Simulation summary

* Cd$_{3}$S$_{2}$Se (Imm2), neutral Cd vacancy (next to 2 S and 2 Se), 30-atom simulation cell: HSE06@PBE calculated width of the largest electronic gap close to E$_{F}$ 1.893 eV, calculated electronic gap between occupied and empty levels 1.893 eV
* In$_{2}$GeSiO$_{7}$ (Cm): SevenNet-l3i5 (machine-learned potential) bulk modulus K 132 GPa
* CoNiGeSi(001) slab (P2$_{1}$/m), slab thickness = 11.7 Å: PBEsol density of states N(E) averaged over approximately E$_{F}$ ± 0.2 eV 0.486 states/eV per atom
* MnCoF$_{4}$ (Cmm2), neutral Mn on the Co site, 24-atom simulation cell: PBE+rVV10L calculated width of the largest electronic gap close to E$_{F}$ 0.776 eV, calculated electronic gap between occupied and empty levels 0.381 eV
* TaNbN2 (Imm2), Ti substituting for Ta, 1 in 9: PBE (remark: doubtful) net magnetic moment of the simulation cell (spin only) 0.357 μB, largest on-site spin moment 0.027 μB
* Cd4Zn2SeSTe4 (C2): PBE+D4 enthalpy of formation -0.54 eV atom⁻¹
* TaWN$_{2}$ (P3m1): LDA a 3.018 angstrom
* La4N3H3 (P2/m), (100) surface, 12.0 Å film: PBEsol geometric slab thickness excluding atomic radii 10.39 angstrom, minimum nearest-neighbour distance 2.152 angstrom
* TlGaTi2S6 (Pmm2): PBEsol a 4.776 angstrom, lattice constant b 9.147 angstrom
* Ba$_{2}$CuO$_{3}$(010) slab (Immm), slab thickness = 8.2 Å: PBEsol valence band maximum below the vacuum level 3.15 eV
* corundum-type In2O3 (R-3c), (0001) surface, 9.7 Å film: HSE06@PBE conduction band minimum below the vacuum level 4.90 eV; vs measured: In2O3 (Ia-3): electron affinity 4.5 eV
* tungsten disulphide (WS$_{2}$), neutral W on the S site in a sheet, 36-atom simulation cell: PBE (remark: doubtful) valence band maximum below the vacuum level 4.81 eV
* diyttrium trichloride (Y$_{2}$Cl$_{3}$) (C2/m), (010) surface, slab thickness = 3.8 Å: PBE E$_{surf}$ 0.51 J/m^2
* ordered Mg$_{0.75}$Zn$_{0.25}$O (P4/mmm), Ga-for-Zn substitution, substituted fraction x = 1/4: PBE substitutional energy 1.12 eV
* IrCo$_{6}$ (C2/m): MACE-MPA-0 (machine-learned potential) bulk modulus K 215 GPa
* MgGe$_{2}$O$_{5}$ (Pc), N-for-O substitution (site 2 of 10), substituted fraction x = 1/20: PBE+D3 (remark: doubtful: it includes the strain energy of another functional's geometry) substitutional energy 3.95 eV